Computed values

Cu1 Fe1 Ga2 (P4/mmm), +1.2% uniaxial deformation along [001] by DFT (PBEsol) -> net spin moment 0.40 Bohr magnetons per atom
Mg2 O4 Sn1 (C2/m) by HSE06+BSE -> median energy of optical excitations 8.743 eV
H6 Na1 Pb1 Rh1 (F-43m) by DFT (r2SCAN) -> formation enthalpy -0.16 eV atom⁻¹
SnGe14Si (P3m1) by SCAN (remark: doubtful: it includes the strain energy of another functional's geometry) -> formation enthalpy 0.04 eV atom⁻¹